Simulation summary

According to r2SCAN on HSE06 geometries, a Ge–Ga defect pair (Ge_Zr–Ga_Zr) in monoclinic zirconia (P21/c, monoclinic) (charge 0, spin 1/2, about C1 symmetry, nucleus: Zr with 7 O at 2.07 to 2.24 Å, 3.89 Å from the atom with the most spin) (remark: a lower, rearranged state exists; the isotropic part lacks core polarization; in a test radical the isotropic part was over 25% off the all-electron value) has an axial ⁹¹Zr hyperfine coupling b (A∥ = a + 2b) of -1.20 MHz. At the r2SCAN on HSE06 geometries level, an Y–Y defect pair (Y_Zr–Y_Hf) in ordered Hf0.5Zr0.5O2 (Pc, monoclinic) (polar orthorhombic phase, Hf and Zr in alternate (001) planes, charge -1, spin 1/2, about C1 symmetry, nucleus: Zr with 7 O at 1.98 to 2.26 Å, 3.09 Å from the atom with the most spin) (remark: this charge is never the stable one; the isotropic part lacks core polarization; in a test radical the isotropic part was over 25% off the all-electron value) shows an axial ⁹¹Zr hyperfine coupling b (A∥ = a + 2b) of -0.35 MHz.